Computed values

| crystal | space group | case | method | remark | result |
|---|---|---|---|---|---|
| Ge(100)-2×1 with both atoms of every dimer capped by a single H | - | reaction Ge-H* + SiCl4 → Ge-SiCl3* + HCl (ligand exchange on a hydrogen-ended surface), 1.28 nm² surface cell | ωB97M-V//r2SCAN+rVV10 | not checked against measurements | activation energy with respect to the adsorbed reactant 2.07 eV; transition-state energy relative to the separated reactants 1.63 eV; reverse barrier from the adsorbed products 1.60 eV; overall reaction barrier, maximum energy rise from any state to a subsequent state, including product desorption 2.07 eV |
| nickel monosilicide | Pnma | Sn interstitial (Sn(i)) | optB86b-vdW on r2SCAN geometries | not checked against measurements; it pushes an atom of Ni off its site | heat of solution of Sn from bulk tin 4.21 eV |
| a-InGaZnO4 obtained at a quenching rate of 270 K ps⁻¹ | - | In atom (with a share of the trapped electrons; neighbours O at 2.10, 2.24, 2.26 and 2.38 Å; nearest metal In at 2.95 Å; 2.73 Å from the defect) at an O vacancy holding one H (charge -1; as H on metal; the missing O was bonded to 2 In and 1 Ga; nearest metals Ga at 1.6 Å, In at 2.1 Å, In at 2.7 Å, Ga at 3.5 Å and Ga at 3.6 Å) | DFT (r2SCAN) | such values missed their lab check, which had only other elements; a learned potential made the glass; it may ionize in a larger cell; metals trap two of the electrons, and in HSE06 such forms are almost never as stable as charge +1 | ¹¹⁵In quadrupolar coupling constant C_Q -179 MHz; ηQ 0.56 |
| GB diffusion of Ga in the Σ5 (210)[001] symmetric tilt GB of fcc Al | - | - | DFT (r2SCAN) | this method missed its lab check | substitutional gallium energy relative to the most stable gallium state there 0.00 eV; ΔE(Ga_Al–V_Al) vs. the lowest-energy Ga configuration there 0.43 eV; relative energy of the Ga interstitial or interstitialcy, referenced to the most stable Ga state there 0.24 eV |
| Mg-Ta co-doped wurtzite AlN with 25% Mg and 12.5% Ta on the cation sites | - | (0001) film, εxx = εyy = +2%, single SQS cell (Al30Mg12Ta6N48) | DFT (PBEsol) | not checked against measurements | static dielectric constant in the c-plane, strain-clamped 9.80; εzz (static, z ∥ c) at constant strain 13.52 |
| amorphous Si3N4 film surface with NH2 and NH site densities of 4.3 and 4.3 nm⁻², respectively | - | reaction N-[C4H8O]* + HfCp2Me2 → N-Hf(C5H5)2Me* + [C4H8O]Me* (HfCp2Me2 = bis(cyclopentadienyl)dimethylhafnium) at a full inhibitor layer of butanal (bound by butanal → C4H8O*; 0.9 per nm²), 1.16 nm² surface unit cell, gas-phase pressure of 10 Pa | transition-state theory on ωB97M-V//r2SCAN+rVV10 | not checked against measurements; a structure isn't fully relaxed; from a constrained structure, not a true saddle; its edge-sharing tetrahedra may be unusually reactive; one patch of a glass that a learned potential made; the final products' energy is unknown; the slab has a lower form; with estimated vibrations | log10 of the net turnover frequency in s⁻¹ at 150 °C, neglecting competing reactions -49.0; log10 of the net turnover frequency in s⁻¹ at 250 °C, neglecting competing reactions -40.2; log10 of the net turnover frequency in s⁻¹ at 350 °C, neglecting competing reactions -34.3 |
| gas-phase dissociative electron attachment e⁻ + Co(EtCp) → Co⁻ + EtCp | - | - | ωB97M-V//ωB97X-D3(BJ) | not checked against measurements; unsure, as CCSD(T) disagrees | thermodynamic threshold (T = 0 K) 1.95 eV |
| gas-phase dissociative ionization e⁻ + ScH(NHMe)2 → Sc(NHMe)2 + H⁺ + 2 e⁻ | - | - | CCSD(T)//ωB97X-D3(BJ) | not checked against measurements | thermodynamic threshold (T = 0 K) 16.79 eV |
| O-adsorbed Ru(10-10) (θ = 17.4 O/nm², initially adsorbate-free surface) | - | removal of one surface atom as RuO4(g), 0.92 nm² surface cell | r2SCAN+rVV10 | not checked against measurements; a rebuilt layer, which a real surface needn't reach; an upper bound; r2SCAN+rVV10's magnetism here may be an artefact | lowest-energy removal cost among the sites examined, any ligands taken off the surface 6.14 eV |
| w-Al0.67Sc0.33N:(Si,C) with Si substituting 2.08% of cations and C substituting 2.08% of anions | - | zero pressure, one Al31Sc16SiCN47 SQS | r2SCAN+rVV10 | - | mean Z*⊥(Al), perpendicular to c 2.64 e; mean c-axis Born effective charge of Al 2.78 e; mean Z*⊥(Sc), perpendicular to c 2.99 e; mean c-axis Born effective charge of Sc 3.26 e; mean Z*⊥(Si), perpendicular to c 3.25 e; mean c-axis Born effective charge of Si 2.84 e |
| ZnMe2 adsorbed on bare CoSi2(111), ending in a Si-Co-Si trilayer | - | non-dissociative adsorption, θ = 0.91 nm⁻² | r2SCAN+rVV10 | at best metastable, as a reacted form is lower in r2SCAN+rVV10 | deformation energy of the surface 0.00 eV; energy cost of distorting the adsorbate from its free geometry to its adsorbed geometry 0.04 eV; ΔE_int of the deformed adsorbate and slab -0.48 eV; nonlocal dispersion contribution to the adsorption energy -0.27 eV |
| the reaction CH3CH2CH2N(CH3)CH3* → CH3CHCH2N(CH3)CH3* + H* on Al-terminated θ-CuAl2(001) | - | - | harmonic transition-state theory on RPBE//rev-vdW-DF2 | - | log10 kf(200 °C) in s⁻¹ -1.9; log10 kf(300 °C) in s⁻¹ 0.5; log10 kf(400 °C) in s⁻¹ 2.3; log10(k_rev/s⁻¹) at 300 °C, per site at unit coverages 1.1; log₁₀ of the surface reaction probability per collision from the gas phase at 300 °C -17.4 |
| sapphire (alumina) | - | Mg incorporated on the Al sublattice (MgAl), lowest formation energy configuration for each q | DFT (r2SCAN) | not checked against measurements | lowest principal value of the defect elastic dipole, q = -1, Fermi energy at the valence-band maximum (expansion positive) 1.0 eV; intermediate principal value of the elastic dipole tensor (positive = expansive) for charge state -1, Fermi level at the VBM 10.5 eV; maximum eigenvalue of the elastic dipole tensor Pij for q = -1 and EF = E_VBM (positive = expansive) 10.5 eV |
| gaseous Ir(acac)3 | - | acac: acetylacetonate | ωB97X-D3(BJ) | - | μ 0.00 D |
| amorphous InZnO_x (In/Zn = 1/2) | - | In atom (neighbours O at 2.06, 2.08, 2.14, 2.22 and 2.25 Å; nearest metal Zn at 2.97 Å; 4.18 Å from the defect) at an O vacancy (charge +1; the missing O was bonded to 1 In and 2 Zn; nearest metals Zn at 1.9 Å, Zn at 1.9 Å, In at 2.1 Å, Zn at 3.3 Å and Zn at 3.4 Å) | DFT (r2SCAN) | a learned potential made the glass; this form is never the stable one in HSE06 | l = 0 component of the spin population in the atom's PAW augmentation sphere 0.001 electrons; l = 1 projected spin population in the atom's PAW augmentation sphere 0.000 electrons; spin-up minus spin-down d occupation in the atom's PAW sphere 0.000 electrons |
| interstitial O in a stack with an a-Ta2O5 dielectric, TiN(001) top and bottom electrodes and 5.2 extra O per nm² | - | separation of 1.8 Å from the electrode's top atomic plane facing interface 2, areal concentration 8.6×10¹³ cm⁻² | LAK | one site in one model; includes another atom's leaving its site; only its sign was checked against measurements | ΔSBH for electrons (positive = increase in effective work function) -0.17 eV |
| amorphous GaZnO_x (Ga/Zn = 1/5) | - | 12 O atoms (those within 4 Å of the defect) at an O vacancy (charge 0; the missing O was bonded to 4 Zn; nearest metals Zn at 1.6 Å, Zn at 1.7 Å, Zn at 1.7 Å, Zn at 1.9 Å and Zn at 3.7 Å) | DFT (r2SCAN) | not checked against measurements; a learned potential made the glass | average O 1s XPS binding-energy shift (initial-state approximation, referenced to the same atoms without the defect) 0.03 eV |
| mono-H-terminated Si(100)-(2×1) (one H bonded to each dimer atom) | - | etch step (*Si)2(*SiH)GeH + H(g) → (*Si)(*SiH)GeH2 + *Si• (H• breaking the Ge-Si back bond, from the Ge side; Ge in place of the reacting Si atom), 1.18 nm² surface cell | r2SCAN+rVV10 | - | length of the Ge–H bond formed in the reaction, in the product geometry 1.55 angstrom |
| clean Cu(111) surface | - | (cyclopentadienyl)tris(dimethylamido)hafnium adsorbed on a full inhibitor layer of trichloro(propyl)silane (bound by Si(nPr)Cl3 → SiC3H7Cl2* + Cl*; 2.0 per nm²), 1.48 nm² supercell | transition-state theory on r2SCAN+rVV10 | not checked against measurements; with estimated vibrations | Arrhenius E_des for intact molecular desorption at 250 °C 0.74 eV; log10 of the frequency factor for molecular desorption in s⁻¹ at 250 °C 19.1; log10[k_des,mol (s⁻¹)] at 150 °C 10.3; log10[k_des,mol (s⁻¹)] at 250 °C 12.0 |
| hafnium oxide | Pca2_1 | Pd incorporated on the Hf sublattice (PdHf) | r2SCAN with HSE06 band edges | a charge may not be stable; the carriers may be the host's own | most positive thermodynamically stable charge state 2 e |
| intermediate in the gas-phase formation of RuClF4 and AlCl2F from RuF5 and AlCl3 via ligand exchange | - | quartet, with both the old and the new bonds, off the path | ωB97M-V//ωB97X-D3(BJ) | not checked against measurements; spin-contaminated | relative enthalpy at 298 K (vs. separated reactants) -200.0 kJ mol⁻¹ |
| wurtzite Al0.75Sc0.25N containing 16.7 at.% lanthanum relative to total cations | - | (0001) film, +1% biaxial strain, Al28Sc12La8N48 SQS cell, homogeneous polarization switching via the h-BN-like structure | r2SCAN+rVV10 | - | average relative displacement of anions and cations on polarization reversal 1.055 angstrom; Z* of an anion averaged over its travel -3.01 e |
| In-Ga-Zn oxide (amorphous, 2:1:2 metal atomic ratio) | - | Zn atom (bonded to 4 O; 3.78 Å from the defect) at an O vacancy holding two H (charge +2; as one H on metal and a hydroxyl; the missing O was bonded to 1 In, 1 Ga and 2 Zn; nearest metals Zn at 1.8 Å, Zn at 2.0 Å, Ga at 2.2 Å, In at 2.9 Å and Zn at 3.3 Å) | HSE06 on r2SCAN geometries | such values missed their lab check; a learned potential made the glass | ⁶⁷Zn quadrupolar coupling constant C_Q 16.9 MHz |
| cubic Sc2O3 | Ia-3 | interstitial Cr | G0W0@r2SCAN + r2SCAN relaxation energies | a lower state may be missing; less sure for a partly filled d or f shell; the host's gap may be too narrow; not converged with the cell's size; not checked against measurements | trap level Et − Ev (+/0) 4.88 eV |